Relaxed structures from a DFT study of these cases:
- an O dangling bond (backed by one Al and one H) with F in place of the O near the interface of amorphous Al2O3 on monolayer WSe2
- an O dangling bond (backed by one Al and one H) near the interface of amorphous Al2O3 on monolayer WSe2

They can include metastable forms and reference structures, such as a clean host or a free molecule. Learned potentials proposed many of the starting structures, and made any amorphous part.

A periodic cell (Al64FH7O99Se32W16), relaxed in r2SCAN+rVV10:
219
Lattice="13.1978 0 0 0 11.4296 0 0 0 19.3007" pbc="T T T"
Se 3.849 0.939 1.534
Se 7.162 0.95 1.545
Se 2.192 3.78 1.539
Se 3.852 6.623 1.516
Se 7.16 6.637 1.539
Se 2.195 9.504 1.518
Se 5.505 9.511 1.511
Se 8.811 9.515 1.539
Se 12.097 9.518 1.545
Se 0.56 0.932 1.558
Se 10.461 0.948 1.579
Se 5.505 3.784 1.551
Se 8.795 3.808 1.593
Se 12.099 3.804 1.584
Se 0.537 6.639 1.555
Se 10.446 6.666 1.594
W 0.56 2.842 3.227
W 3.845 2.84 3.213
W 7.149 2.84 3.235
W 10.452 2.855 3.248
W 2.209 5.685 3.201
W 5.501 5.697 3.206
W 8.792 5.709 3.247
W 12.096 5.699 3.247
W 3.855 8.537 3.167
W 0.551 8.556 3.2
W 7.146 8.553 3.186
W 10.453 8.573 3.228
W 2.212 11.405 3.202
W 5.503 11.413 3.195
W 8.796 11.413 3.219
W 12.118 11.41 3.228
Se 2.225 9.482 4.842
Se 5.484 9.498 4.842
Se 0.577 0.931 4.876
Se 3.858 0.928 4.873
Se 7.141 0.926 4.886
Se 10.453 0.928 4.893
Se 2.208 3.796 4.892
Se 5.491 3.796 4.888
Se 8.79 3.797 4.915
Se 12.111 3.794 4.916
Se 3.85 6.648 4.857
Se 0.568 6.652 4.872
Se 7.131 6.67 4.883
Se 10.448 6.673 4.905
Se 8.776 9.5 4.863
Se 12.116 9.511 4.889
H 1.475 7.693 7.043
H 1.76 11.155 7.134
H 9.581 6.22 7.422
O 12.375 0.576 7.685
H 7.474 8.492 7.711
O 6.993 9.335 7.782
O 9.741 10.255 7.765
O 1.52 10.53 7.83
O 1.435 2.209 7.922
O 9.49 5.415 7.938
O 1.375 7.615 8.002
Al 10.659 0.39 8.056
O 6.901 6.109 8.146
O 4.256 7.486 8.124
O 9.128 1.116 8.229
O 6.649 0.437 8.33
O 7.093 3.373 8.318
O 12.069 5.991 8.343
O 12.176 8.954 8.343
O 4.31 1.912 8.408
O 11.687 3.215 8.355
Al 8.062 10.861 8.37
Al 13.004 2.155 8.462
O 4.416 4.715 8.538
Al 5.353 8.916 8.496
O 4.254 10.283 8.617
Al 13.039 10.55 8.595
Al 5.397 3.276 8.698
Al 12.91 7.375 8.724
Al 10.954 4.725 8.829
Al 7.974 4.94 8.813
Al 5.394 6.284 8.895
Al 5.082 0.394 8.994
Al 10.604 9.42 9.047
Al 2.638 1.991 9.091
Al 8.276 2.313 9.107
Al 2.768 7.308 9.058
Al 2.481 10.261 9.379
O 9.338 3.679 9.534
O 11.383 11.005 9.652
O 5.971 8.005 9.837
O 2.339 5.827 9.88
O 9.794 8.179 9.885
O 2.726 0.458 10.035
O 0.754 10.062 10.038
O 8.383 10.449 10.112
O 13.183 1.702 10.237
Al 3.629 4.586 10.205
O 2.92 8.652 10.229
O 2.502 3.159 10.449
O 5.309 3.356 10.53
O 0.151 7.397 10.476
O 5.117 0.598 10.74
O 7.759 1.716 10.653
O 7.625 4.994 10.671
O 10.671 5.471 10.655
O 4.947 5.898 10.655
Al 1.031 5.945 11.136
Al 8.552 8.926 11.126
Al 11.979 0.686 11.153
Al 9.261 4.402 11.234
O 0.091 4.414 11.266
Al 10.723 7.219 11.282
Al 8.577 0.249 11.448
Al 0.012 9.176 11.389
Al 6.163 1.782 11.544
Al 0.933 2.753 11.529
Al 5.775 7.633 11.511
Al 6.044 4.721 11.588
Al 3.536 0.582 11.681
O 10.259 0.887 11.668
O 11.485 8.819 11.712
O 9.111 7.42 11.988
Al 3.02 8.644 12.019
O 6.929 8.891 12.048
O 10.458 3.436 12.169
Al 11.757 4.676 12.178
O 12.652 10.796 12.262
O 3.63 10.333 12.425
O 2.031 6.183 12.512
O 9.1 10.055 12.501
O 7.079 0.396 12.56
O 1.882 0.984 12.563
O 6.618 3.252 12.644
O 11.714 6.434 12.649
O 4.407 7.761 12.65
O 1.337 8.84 12.566
O 12.567 1.807 12.656
O 6.47 6.325 12.655
O 4.324 1.859 12.815
O 4.541 4.739 13.029
O 1.815 3.434 13.098
O 8.775 5.073 13.147
Al 10.87 9.974 13.072
Al 10.621 1.882 13.232
Al 8.132 6.713 13.175
Al 0.33 0.482 13.51
Al 7.42 9.629 13.62
Al 2.643 5.087 13.744
O 8.75 2.169 13.808
O 12.261 4.24 13.83
Al 5.029 6.433 13.815
Al 2.75 1.933 13.926
Al 5.207 3.182 13.917
Al 7.952 3.727 13.861
O 10.849 0.046 14.067
Al 7.517 0.97 14.143
Al 3.987 10.359 14.154
Al 11.863 7.046 14.273
Al 1.218 8.953 14.307
Al 0.52 3.523 14.428
O 7.947 8.005 14.375
O 11.018 8.657 14.375
O 5.62 9.937 14.643
O 0.522 10.523 14.732
O 7.969 10.86 14.812
O 3.368 0.437 14.889
O 0.974 1.835 14.898
O 6.163 1.786 14.94
O 6.591 4.287 14.859
O 3.605 6.166 14.851
O 2.917 9.082 14.865
O 11.01 2.287 14.991
O 3.693 3.187 14.97
O 0.256 7.618 14.959
O 1.423 4.906 15.076
Al 11.261 4.022 15.313
O 11.131 5.924 15.441
O 5.892 6.928 15.477
Al 10.693 0.617 15.753
O 9.491 4.16 15.976
Al 7.604 7.623 16.11
Al 10.617 8.923 16.117
O 12.825 3.594 16.264
Al 4.437 6.412 16.364
Al 5.81 10.132 16.422
O 9.043 1.18 16.491
O 9.967 10.443 16.536
O 12.275 0.498 16.595
Al 6.67 4.69 16.556
Al 9.702 5.916 16.598
O 9.475 7.679 16.562
Al 0.245 10.564 16.566
Al 8.285 10.897 16.567
Al 3.25 0.507 16.665
Al 6.115 1.751 16.715
Al 3.681 3.487 16.73
Al 3.07 8.947 16.683
Al 0.288 1.843 16.795
Al 0.91 4.791 16.764
Al 0.213 7.788 16.781
O 7.229 9.2 16.845
O 7.842 5.952 16.88
O 12.192 9.056 16.897
Al 8.999 2.811 17.039
O 4.918 4.786 17.007
O 1.382 9.133 17.027
O 4.114 10.37 16.986
O 6.643 0.141 17.095
O 1.552 0.457 17.104
O 4.372 1.863 17.175
O 7.201 3.093 17.259
O 2.132 3.722 17.394
O 3.774 7.581 17.379
O 0.256 6.229 17.482
H 11.671 5.719 18.018
O 10.72 5.461 18.078
O 10.198 3.043 18.3
H 10.633 4.439 18.294
F 13.047 2.261 18.403
H 10.969 2.474 18.445

A periodic cell (Al64FH7O99Se32W16), relaxed in r2SCAN+rVV10:
219
Lattice="13.1978 0 0 0 11.4296 0 0 0 19.3007" pbc="T T T"
Se 0.267 1.321 1.488
Se 3.583 1.313 1.476
Se 6.885 1.315 1.502
Se 1.92 4.157 1.493
Se 5.234 4.158 1.499
Se 8.527 4.171 1.537
Se 0.258 7.011 1.497
Se 3.577 6.999 1.469
Se 6.882 7.008 1.497
Se 10.163 7.029 1.535
Se 1.922 9.876 1.465
Se 5.237 9.878 1.469
Se 8.527 9.881 1.504
Se 11.812 9.881 1.494
Se 10.175 1.292 1.573
Se 11.827 4.164 1.551
W 1.931 0.365 3.132
W 1.929 6.064 3.15
W 0.268 8.926 3.143
W 3.586 8.914 3.121
W 8.506 0.345 3.19
W 11.85 0.342 3.181
W 5.226 0.353 3.15
W 0.285 3.213 3.185
W 3.576 3.21 3.161
W 6.874 3.209 3.183
W 10.175 3.22 3.212
W 5.223 6.066 3.161
W 8.515 6.071 3.198
W 11.818 6.07 3.193
W 6.869 8.92 3.154
W 10.174 8.937 3.185
Se 0.303 1.304 4.826
Se 3.573 1.299 4.818
Se 6.855 1.303 4.849
Se 1.938 4.17 4.841
Se 5.217 4.163 4.839
Se 0.287 7.03 4.819
Se 3.569 7.026 4.81
Se 6.854 7.029 4.841
Se 1.942 9.875 4.766
Se 5.213 9.872 4.811
Se 8.501 9.869 4.834
Se 11.841 9.872 4.841
Se 10.186 1.287 4.856
Se 8.509 4.161 4.868
Se 11.836 4.167 4.873
Se 10.169 7.033 4.86
H 1.526 7.628 7.035
H 1.987 10.675 7.116
H 9.672 6.096 7.404
O 12.469 0.413 7.691
H 7.557 8.285 7.789
O 7.088 9.139 7.837
O 9.834 10.121 7.788
O 1.526 2.057 7.887
O 9.577 5.29 7.919
O 1.661 10.277 7.929
O 1.447 7.409 7.972
Al 10.756 0.25 8.11
O 6.983 6.006 8.146
O 4.364 7.328 8.143
O 6.721 0.245 8.277
O 9.227 0.99 8.251
O 11.775 3.077 8.334
O 7.209 3.245 8.312
O 12.147 5.849 8.345
O 4.418 1.745 8.381
Al 13.097 2.014 8.433
O 12.274 8.829 8.359
Al 8.149 10.708 8.388
O 4.532 4.552 8.496
Al 5.461 8.739 8.569
Al 13.163 10.41 8.625
Al 5.51 3.11 8.689
Al 12.987 7.237 8.722
O 4.354 10.084 8.73
Al 11.03 4.587 8.826
Al 8.057 4.836 8.807
Al 5.487 6.128 8.941
Al 5.178 0.226 9.003
Al 2.735 1.801 9.043
Al 2.851 7.111 9.017
Al 8.408 2.215 9.122
Al 10.703 9.29 9.073
O 9.448 3.592 9.548
Al 2.597 10.045 9.528
O 11.472 10.883 9.681
O 2.377 5.614 9.804
O 6.046 7.822 9.922
O 9.875 8.072 9.922
O 2.831 0.305 10.028
Al 3.709 4.401 10.132
O 0.839 9.938 10.101
O 8.467 10.349 10.138
O 0.069 1.573 10.211
O 2.943 8.354 10.295
O 2.586 2.991 10.385
O 5.401 3.224 10.514
O 0.216 7.254 10.477
O 7.852 1.613 10.646
O 5.235 0.497 10.728
O 7.69 4.894 10.654
O 10.755 5.387 10.682
O 4.934 5.719 10.657
Al 1.094 5.789 11.056
Al 12.053 0.597 11.154
Al 8.648 8.854 11.182
O 0.176 4.292 11.301
Al 9.332 4.332 11.251
Al 10.803 7.133 11.319
Al 0.083 9.077 11.438
Al 8.661 0.161 11.474
Al 6.245 1.699 11.541
Al 1.064 2.588 11.478
Al 6.099 4.636 11.592
Al 5.844 7.623 11.623
Al 3.659 0.439 11.67
O 10.351 0.801 11.696
O 11.563 8.735 11.738
O 9.202 7.359 12.049
Al 2.898 7.928 12.077
O 7.016 8.856 12.095
O 10.532 3.342 12.17
Al 11.818 4.592 12.191
O 12.724 10.717 12.28
O 2.22 6.197 12.381
O 3.716 10.254 12.395
O 1.96 0.942 12.504
O 9.2 9.999 12.529
O 7.169 0.338 12.577
O 12.671 1.743 12.641
O 6.711 3.169 12.622
O 1.374 8.7 12.618
O 6.547 6.247 12.661
O 11.813 6.353 12.676
O 4.431 1.788 12.791
O 4.497 7.642 12.768
O 1.964 3.385 12.997
O 4.631 4.653 13.073
O 8.867 4.997 13.11
Al 10.955 9.934 13.1
Al 8.201 6.632 13.206
Al 10.713 1.813 13.267
Al 0.428 0.402 13.47
Al 2.804 5.001 13.707
Al 7.45 9.559 13.695
O 8.854 2.095 13.842
Al 8.049 3.647 13.825
O 12.309 4.147 13.85
Al 2.896 1.844 13.868
Al 5.308 3.104 13.942
Al 5.181 6.317 13.978
O 10.955 0.001 14.123
Al 4.068 10.235 14.082
Al 7.593 0.913 14.16
Al 0.626 3.449 14.231
Al 11.951 7.008 14.289
Al 1.301 8.931 14.347
O 7.966 7.916 14.415
O 11.106 8.619 14.394
O 5.709 9.848 14.651
O 0.578 10.492 14.744
O 3.452 0.348 14.847
O 1.062 1.781 14.785
O 6.704 4.221 14.796
O 8.058 10.81 14.839
O 6.225 1.728 14.933
O 1.424 4.852 14.906
O 3.654 6.102 14.857
O 2.992 9.019 14.881
O 11.164 2.232 15.024
O 3.724 3.117 14.971
O 0.337 7.586 14.984
Al 11.407 3.96 15.392
O 11.277 5.881 15.47
O 6.016 6.621 15.617
Al 10.801 0.612 15.819
O 9.654 4.133 15.973
Al 10.692 8.917 16.127
Al 7.668 7.544 16.173
O 13.008 3.523 16.419
Al 6.701 4.823 16.446
Al 5.897 10.095 16.436
O 9.148 1.175 16.527
Al 0.54 1.759 16.537
Al 3.355 0.436 16.624
Al 1.038 4.92 16.635
Al 9.828 5.891 16.61
Al 4.092 6.061 16.587
O 9.581 7.658 16.558
O 10.063 10.438 16.585
Al 0.328 10.503 16.596
Al 8.373 10.899 16.593
O 12.412 0.538 16.695
Al 6.176 1.772 16.721
Al 3.184 8.88 16.685
Al 3.663 3.452 16.768
Al 0.26 7.778 16.797
O 8.016 5.895 16.932
O 12.274 9.077 16.909
O 7.31 9.157 16.867
O 1.639 0.296 17.043
Al 9.017 2.838 17.015
O 5.065 4.58 17.022
O 1.478 9.05 17.037
O 4.207 10.322 16.991
O 6.721 0.134 17.084
O 4.427 1.81 17.173
F 2.015 2.653 17.209
O 7.265 3.113 17.18
O 2.716 4.945 17.175
O 3.958 7.565 17.378
O 0.192 6.207 17.452
H 11.825 5.732 17.964
O 10.855 5.518 18.105
O 10.162 3.121 18.303
H 10.732 4.533 18.356
H 10.35 2.449 18.965

A periodic cell (Al64FH7O99Se32W16), relaxed in r2SCAN+rVV10:
219
Lattice="13.1978 0 0 0 11.4296 0 0 0 19.3007" pbc="T T T"
Se 0.358 1.172 1.488
Se 3.67 1.164 1.479
Se 6.972 1.172 1.503
Se 2.009 4.01 1.492
Se 5.322 4.01 1.504
Se 8.608 4.03 1.547
Se 11.913 4.021 1.545
Se 3.667 6.849 1.469
Se 0.347 6.864 1.498
Se 6.97 6.861 1.499
Se 10.249 6.886 1.541
Se 2.01 9.726 1.462
Se 5.324 9.732 1.467
Se 8.616 9.736 1.501
Se 11.901 9.734 1.493
Se 10.263 1.153 1.562
W 2.02 0.208 3.133
W 0.36 8.779 3.143
W 3.671 8.765 3.119
W 5.315 0.205 3.15
W 8.596 0.201 3.186
W 11.935 0.198 3.176
W 0.373 3.067 3.181
W 3.662 3.062 3.163
W 6.961 3.063 3.19
W 10.263 3.076 3.211
W 2.018 5.916 3.15
W 5.311 5.919 3.164
W 8.602 5.929 3.204
W 11.908 5.925 3.194
W 6.957 8.774 3.151
W 10.263 8.794 3.184
Se 3.661 1.149 4.818
Se 0.391 1.154 4.82
Se 6.944 1.153 4.849
Se 2.023 4.023 4.84
Se 5.302 4.017 4.844
Se 0.377 6.882 4.821
Se 3.657 6.878 4.812
Se 6.941 6.888 4.845
Se 2.032 9.717 4.775
Se 5.298 9.724 4.807
Se 8.588 9.722 4.83
Se 11.931 9.73 4.839
Se 10.273 1.142 4.851
Se 8.6 4.017 4.874
Se 11.925 4.022 4.87
Se 10.261 6.892 4.861
H 1.532 7.705 7.057
H 1.819 11.116 7.178
H 9.631 6.162 7.427
O 12.402 0.499 7.67
H 7.509 8.364 7.777
O 7.042 9.219 7.819
O 9.784 10.179 7.781
O 1.572 10.461 7.843
O 1.492 2.077 7.876
O 9.544 5.354 7.939
O 1.433 7.561 8.008
Al 10.698 0.31 8.085
O 4.321 7.409 8.148
O 9.177 1.051 8.248
O 6.959 6.067 8.163
O 6.69 0.326 8.286
O 11.76 3.173 8.327
O 7.158 3.309 8.332
O 12.12 5.939 8.35
O 12.224 8.895 8.344
O 4.379 1.833 8.394
Al 13.054 2.082 8.413
Al 8.105 10.769 8.389
O 4.49 4.644 8.532
Al 5.409 8.832 8.549
O 4.3 10.192 8.636
Al 13.089 10.488 8.601
Al 5.462 3.2 8.715
Al 12.965 7.32 8.73
Al 11.009 4.669 8.834
Al 8.027 4.888 8.824
Al 5.457 6.214 8.937
Al 5.14 0.307 8.985
Al 2.7 1.895 9.052
Al 8.352 2.264 9.131
Al 2.826 7.235 9.066
Al 10.655 9.349 9.066
Al 2.533 10.173 9.403
O 9.41 3.632 9.549
O 11.433 10.945 9.66
O 2.371 5.744 9.854
O 6.007 7.923 9.903
O 9.843 8.122 9.92
O 2.791 0.382 10.027
O 0.803 9.998 10.045
O 8.432 10.39 10.135
O 0.03 1.646 10.194
Al 3.675 4.511 10.178
O 2.962 8.558 10.26
O 2.529 3.094 10.371
O 5.344 3.284 10.539
O 0.202 7.346 10.483
O 5.192 0.509 10.727
O 7.806 1.648 10.655
O 7.666 4.933 10.672
O 10.723 5.431 10.676
O 4.965 5.811 10.679
Al 12.033 0.647 11.145
Al 1.089 5.9 11.13
Al 8.606 8.883 11.175
O 0.135 4.379 11.283
Al 9.311 4.364 11.251
Al 10.773 7.177 11.314
Al 0.986 2.717 11.434
Al 0.069 9.12 11.404
Al 8.632 0.197 11.473
Al 6.199 1.715 11.563
Al 6.078 4.662 11.617
Al 5.829 7.58 11.591
Al 3.619 0.463 11.671
O 10.329 0.84 11.691
O 11.545 8.776 11.734
O 9.171 7.385 12.041
Al 3.07 8.502 12.065
O 6.987 8.847 12.095
O 10.52 3.376 12.167
Al 11.791 4.64 12.197
O 12.707 10.763 12.25
O 3.722 10.22 12.417
O 2.13 6.159 12.478
O 9.169 10.025 12.521
O 7.136 0.355 12.58
O 1.997 0.849 12.565
O 12.697 1.791 12.629
O 6.685 3.186 12.631
O 1.385 8.794 12.587
O 6.526 6.257 12.69
O 11.774 6.393 12.67
O 4.481 7.684 12.74
O 4.424 1.779 12.789
O 1.929 3.343 12.976
O 4.607 4.674 13.081
O 8.85 5.019 13.118
Al 10.929 9.953 13.093
Al 8.182 6.656 13.211
Al 10.68 1.842 13.263
Al 0.428 0.406 13.459
Al 2.749 5.043 13.712
Al 7.443 9.567 13.687
O 8.833 2.111 13.831
Al 8.03 3.667 13.826
Al 2.874 1.853 13.872
O 12.291 4.186 13.856
Al 5.29 3.131 13.958
Al 5.131 6.359 13.977
O 10.936 0.024 14.105
Al 4.067 10.284 14.149
Al 7.573 0.928 14.164
Al 0.591 3.421 14.191
Al 11.919 7.023 14.288
Al 1.279 8.922 14.329
O 7.964 7.939 14.421
O 11.078 8.638 14.391
O 5.698 9.867 14.668
O 0.551 10.484 14.735
O 1.031 1.773 14.791
O 6.691 4.222 14.809
O 8.042 10.822 14.833
O 3.449 0.374 14.875
O 6.205 1.737 14.941
O 1.416 4.774 14.939
O 3.623 6.119 14.881
O 2.977 9.04 14.865
O 11.152 2.25 15.009
O 3.714 3.112 14.974
O 0.315 7.582 14.964
Al 11.394 3.974 15.405
O 11.249 5.899 15.474
O 6.005 6.64 15.608
Al 10.782 0.624 15.805
O 9.64 4.138 15.987
Al 10.669 8.924 16.128
Al 7.65 7.554 16.174
Al 6.68 4.838 16.449
O 9.125 1.188 16.505
Al 0.505 1.762 16.539
O 12.958 3.515 16.466
Al 5.883 10.102 16.459
Al 9.809 5.897 16.622
Al 4.056 6.065 16.605
O 9.564 7.666 16.574
Al 0.304 10.501 16.582
O 10.047 10.451 16.576
Al 8.357 10.91 16.586
Al 3.33 0.453 16.654
O 12.385 0.535 16.685
Al 6.158 1.783 16.729
Al 1.014 4.889 16.653
Al 3.164 8.883 16.68
Al 3.644 3.459 16.767
Al 0.239 7.77 16.78
O 7.997 5.905 16.938
O 12.255 9.072 16.902
O 7.299 9.168 16.874
O 1.611 0.294 17.049
Al 8.997 2.842 17.023
O 5.044 4.592 17.022
O 1.458 9.043 17.015
O 4.184 10.329 16.991
O 6.706 0.144 17.092
O 4.409 1.822 17.192
F 1.994 2.652 17.192
O 7.246 3.122 17.193
O 2.693 4.945 17.201
O 0.173 6.201 17.439
O 3.943 7.577 17.383
H 11.82 5.718 17.959
O 10.851 5.497 18.104
O 10.151 3.092 18.31
H 10.735 4.513 18.353
H 10.352 2.406 18.954

A periodic cell (Al64FH7O99Se32W16), relaxed in r2SCAN+rVV10:
219
Lattice="13.1978 0 0 0 11.4296 0 0 0 19.3007" pbc="T T T"
Se 3.786 0.834 1.547
Se 2.128 3.676 1.55
Se 3.786 6.519 1.529
Se 2.13 9.396 1.534
Se 5.439 9.406 1.528
Se 0.494 0.829 1.564
Se 7.095 0.845 1.562
Se 10.394 0.847 1.588
Se 5.44 3.68 1.566
Se 8.728 3.702 1.604
Se 12.035 3.701 1.598
Se 0.471 6.533 1.562
Se 7.093 6.535 1.553
Se 10.376 6.561 1.606
Se 8.743 9.413 1.552
Se 12.031 9.412 1.554
W 0.496 2.738 3.236
W 3.779 2.736 3.227
W 2.14 5.582 3.213
W 5.434 5.593 3.22
W 0.482 8.445 3.211
W 3.791 8.43 3.184
W 7.081 8.449 3.203
W 10.387 8.47 3.237
W 2.146 11.3 3.212
W 5.437 11.308 3.212
W 8.732 11.309 3.233
W 12.053 11.306 3.235
W 7.084 2.736 3.25
W 10.387 2.753 3.259
W 8.724 5.603 3.259
W 12.033 5.597 3.256
Se 0.513 0.828 4.882
Se 3.79 0.825 4.886
Se 7.077 0.822 4.901
Se 10.393 0.827 4.902
Se 2.142 3.693 4.903
Se 5.424 3.693 4.902
Se 8.726 3.694 4.929
Se 12.047 3.692 4.925
Se 0.498 6.544 4.889
Se 3.782 6.541 4.873
Se 7.066 6.564 4.896
Se 10.384 6.571 4.912
Se 2.155 9.374 4.853
Se 5.419 9.392 4.859
Se 8.716 9.396 4.878
Se 12.05 9.406 4.897
H 1.514 8.04 7.108
H 1.784 11.177 7.143
H 9.602 6.238 7.422
O 12.396 0.602 7.689
H 7.497 8.522 7.709
O 7.015 9.364 7.785
O 9.761 10.274 7.763
O 1.544 10.542 7.83
O 1.458 2.217 7.921
O 9.514 5.436 7.944
Al 10.68 0.408 8.049
O 1.403 7.656 7.99
O 4.283 7.514 8.118
O 9.152 1.138 8.231
O 6.927 6.136 8.154
O 6.675 0.464 8.338
O 7.118 3.397 8.32
O 12.091 6.022 8.346
O 12.205 8.985 8.34
O 4.334 1.936 8.408
O 11.718 3.248 8.362
Al 8.086 10.885 8.374
Al 13.028 2.18 8.464
O 4.442 4.741 8.536
Al 5.377 8.942 8.496
O 4.277 10.309 8.618
Al 13.06 10.582 8.605
Al 5.422 3.301 8.699
Al 12.939 7.405 8.716
Al 10.98 4.755 8.834
Al 7.998 4.963 8.819
Al 5.418 6.311 8.897
Al 5.106 0.419 8.997
Al 2.793 7.339 9.047
Al 10.63 9.442 9.045
Al 2.663 2.015 9.09
Al 8.301 2.336 9.109
Al 2.506 10.286 9.387
O 9.363 3.701 9.539
O 11.407 11.027 9.652
O 5.989 8.029 9.839
O 2.352 5.856 9.86
O 9.824 8.202 9.887
O 2.752 0.485 10.038
O 0.78 10.091 10.044
O 8.412 10.472 10.114
O 0.011 1.724 10.237
Al 3.645 4.618 10.196
O 2.948 8.676 10.229
O 2.524 3.189 10.444
O 5.336 3.377 10.53
O 0.173 7.424 10.473
O 5.143 0.62 10.742
O 7.786 1.739 10.656
O 7.649 5.017 10.674
O 10.697 5.494 10.658
O 4.964 5.92 10.655
Al 1.054 5.971 11.129
Al 8.584 8.95 11.129
Al 12.005 0.71 11.155
Al 9.287 4.425 11.236
O 0.117 4.439 11.265
Al 10.753 7.243 11.283
Al 0.038 9.2 11.392
Al 8.604 0.273 11.45
Al 6.189 1.806 11.544
Al 0.958 2.778 11.529
Al 5.803 7.661 11.514
Al 6.065 4.744 11.588
Al 3.563 0.605 11.684
O 10.287 0.911 11.671
O 11.512 8.844 11.715
O 9.142 7.444 11.99
Al 3.047 8.664 12.02
O 6.96 8.915 12.048
O 10.485 3.46 12.171
Al 11.784 4.7 12.179
O 12.679 10.82 12.265
O 3.657 10.354 12.425
O 2.068 6.203 12.497
O 9.129 10.08 12.504
O 7.106 0.419 12.562
O 1.911 1.007 12.565
O 6.644 3.275 12.645
O 11.746 6.459 12.648
O 1.364 8.861 12.568
O 12.597 1.833 12.656
O 6.497 6.351 12.653
O 4.436 7.787 12.653
O 4.351 1.883 12.816
O 4.571 4.763 13.032
O 1.843 3.458 13.097
O 8.802 5.097 13.147
Al 10.899 10 13.075
Al 10.648 1.907 13.235
Al 8.16 6.737 13.174
Al 0.359 0.507 13.511
Al 7.45 9.653 13.621
Al 2.672 5.112 13.739
O 8.778 2.193 13.81
O 12.29 4.264 13.83
Al 5.059 6.458 13.817
Al 2.779 1.956 13.928
Al 5.235 3.205 13.918
Al 7.978 3.75 13.859
O 10.879 0.072 14.07
Al 7.544 0.994 14.144
Al 4.017 10.382 14.153
Al 11.893 7.072 14.272
Al 1.247 8.98 14.309
Al 0.549 3.547 14.427
O 7.976 8.028 14.375
O 11.047 8.683 14.377
O 5.651 9.96 14.642
O 0.55 10.55 14.733
O 7.999 10.885 14.813
O 3.4 0.46 14.889
O 6.191 1.81 14.941
O 1.004 1.861 14.899
O 6.621 4.312 14.859
O 3.633 6.191 14.851
O 2.947 9.106 14.865
O 11.04 2.312 14.992
O 3.722 3.21 14.971
O 0.286 7.644 14.958
O 1.451 4.933 15.071
Al 11.291 4.047 15.315
O 11.16 5.949 15.437
O 5.922 6.952 15.478
Al 10.724 0.644 15.757
O 9.525 4.185 15.981
Al 7.635 7.647 16.111
Al 10.647 8.949 16.119
O 12.857 3.619 16.265
Al 4.465 6.435 16.364
Al 5.841 10.156 16.421
O 9.074 1.206 16.494
O 9.998 10.469 16.538
O 12.306 0.526 16.6
Al 6.701 4.715 16.556
Al 9.735 5.941 16.598
O 9.507 7.704 16.564
Al 0.276 10.591 16.567
Al 8.316 10.923 16.569
Al 3.282 0.53 16.664
Al 6.145 1.775 16.716
Al 3.713 3.512 16.731
Al 3.101 8.97 16.683
Al 0.322 1.868 16.798
Al 0.942 4.818 16.761
Al 0.242 7.815 16.78
O 7.26 9.225 16.845
O 7.875 5.976 16.88
O 12.223 9.083 16.897
Al 9.028 2.837 17.042
O 4.95 4.811 17.007
O 1.413 9.159 17.025
O 4.145 10.393 16.985
O 6.673 0.165 17.095
O 1.585 0.481 17.102
O 4.402 1.887 17.177
O 7.229 3.118 17.259
O 2.168 3.758 17.395
O 3.802 7.603 17.38
O 0.284 6.255 17.478
H 11.72 5.743 18.003
O 10.768 5.487 18.068
O 10.221 3.07 18.307
H 10.678 4.47 18.294
F 13.108 2.287 18.41
H 10.976 2.488 18.47
